DFT results

[PBEsol] CuPt-ordered In0.5Ga0.5As (No. 160): energy relative to the Cmmm structure = -370.1 meV/atom
[PBEsol+U+SOC] hexagonal triuranium octaoxide (U3O8) (No. 189) (remark: doubtful: it includes the strain energy of another functional's geometry): energy relative to the Cmmm structure = 47.33 meV/atom
[LDA] orthorhombic NbSi (No. 38) (remark: doubtful: it includes the strain energy of another functional's geometry): energy relative to the Cmmm structure = -21.25 meV/atom